First-principles data

Q: What does DFT (r2SCAN) give for Al2GaInAs2Sb2 [Pm, monoclinic]?
A: The unit cell dimension a is 7.376 Å, the b lattice parameter is 4.258 Å, the unit cell dimension c is 7.406 Å, the mass density is 4.777 g/cc, the mean NN distance is 2.559 Å and the angle β between the conventional lattice vectors a and c is 109.2 degrees.